First-principles data

* rhenium in P63/mmc, hexagonal, dissolved V: r²SCAN (remark: this method missed its lab check on differences between solutes) activation energy for vacancy-mediated diffusion at equilibrium, referenced to the most stable site 4.58 eV
* α-quartz SiO2(10-10) surface with 7.6 vicinal Si-OH groups per nm², etch step (*O)3Si(OH) + H2O(g) → (*O)2Si(OH)2 + *OH (H2O breaking the Si-O back bond, with a neighbouring group of the surface as the proton's relay), simulation box with 1.31 nm² in-plane area: r2SCAN+rVV10 (remark: charges from the smooth valence density) Σq_Bader (gas-derived atoms, products adsorbed) -0.10 e